formula & system & theory & remark & ΔE$_B$(Co 2p3/2) relative to the substrate line [eV] \\
\hline
bare Co(0001) & surface Co atom (bonded to 9 Co, and to C and O of the adsorbate; 0.1 Å above the adsorbate-free surface's top heavy atom) beside intact adsorbed acetone, coverage 1.19 per nm² & PBEsol ΔSCF on r²SCAN+rVV10 geometries & about the mean of a spin-split line & -0.04 \\